compound, space group, method, "percentage of n-type resistivity due to acoustic-phonon scattering, rounded to the nearest 5% [%]", τ_m (electrons) [fs], "μ_e (best axis, full e–ph matrix elements) [cm²/(V s)]", magnitude of the thermoelectric power α for electron doping of 10¹⁸ cm⁻³ within that model [uV/K], n-type density-of-states effective mass from HSE06 bands [mₑ], "ab-plane electron mobility μ_e for tetragonal, trigonal or hexagonal symmetry [cm²/(V s)]"
Cu2GaBS4, I-4, "PBEsol, with HSE06's band energies", 10, 54, 220, 410, 0.76, 220